Computed values

amorphous InGaZnO<sub>4</sub> quenched at 3 K/ps, In atom (neighbours O at 2.09, 2.14, 2.16, 2.21, 2.22 and 2.22 Å; nearest metal Ga at 3.00 Å), sample 8, generated by quenching, no defect introduced
functional: r²SCAN ΔSCF
remark: not checked against measurements; a learned potential made the glass
core-level In 3d binding-energy shift (relative to its element's mean in the defect-free film): -0.35 eV

In<sub>2</sub>O<sub>3</sub> in the amorphous state, In atom (neighbours O at 2.13, 2.15, 2.16 and 2.17 Å; H at 1.89 Å; nearest metal In at 3.25 Å; 1.89 Å from the defect) at an O vacancy holding two H (charge 0; as two H on metals; the missing O was bonded to 4 In; nearest metals In at 2.1 Å, In at 2.4 Å, In at 2.7 Å, In at 2.8 Å and In at 3.5 Å)
functional: HSE06 ΔSCF on r²SCAN geometries
remark: not checked against measurements; a learned potential made the glass; includes a lasting rearrangement of the glass
core-level In 3d binding-energy shift (relative to its element's mean in the defect-free film): 0.57 eV

amorphous oxide of In and Zn in the atomic ratio 1:1, In atom (with a share of the trapped electrons; neighbours O at 2.15, 2.17, 2.28 and 2.40 Å; nearest metal In at 2.83 Å; 1.9 Å from the defect) at an O vacancy (charge 0; the missing O was bonded to 3 In; nearest metals In at 1.8 Å, In at 1.9 Å, In at 2.7 Å, Zn at 3.0 Å and Zn at 3.3 Å)
functional: LAK ΔSCF on r²SCAN geometries
remark: not checked against measurements; a learned potential made the glass
core-level In 3d binding-energy shift (relative to its element's mean in the defect-free film): 0.20 eV

amorphous In-Ga-Zn oxide (In:Ga:Zn = 3:1:2), In atom (with a share of the trapped electrons; neighbours O at 2.23, 2.25, 2.28 and 2.30 Å; nearest metal Zn at 3.10 Å; 1.66 Å from the defect) at an O vacancy holding one H (charge -1; as H on metal; the missing O was bonded to 3 In and 1 Zn; nearest metals In at 1.7 Å, In at 2.1 Å, In at 2.5 Å, In at 2.7 Å and Zn at 3.7 Å)
functional: r²SCAN ΔSCF
remark: not checked against measurements; a learned potential made the glass; it may ionize in a larger cell; metals trap two of the electrons, and in HSE06 such forms are almost never as stable as charge +1; without the cell's charged background, about 0.2 eV higher per unit of positive charge
core-level In 3d binding-energy shift (relative to its element's mean in the defect-free film): -0.45 eV